{"compound": "C in place of one Al atom in the top plane of the Al-terminated NiAl(100) surface", "system": "C relaxes off the site", "method": "rev-vdW-DF2", "height of C relative to the top atomic plane of the clean surface [angstrom]": 0.57, "off-center displacement of C [angstrom]": 2.39, "shortest d(C–Al) [angstrom]": 1.95, "shortest d(C–Ni) [angstrom]": 2.13, "Bader net atomic charge Q(C) [e]": -2.20, "Δr_max (host atoms) [angstrom]": 0.30}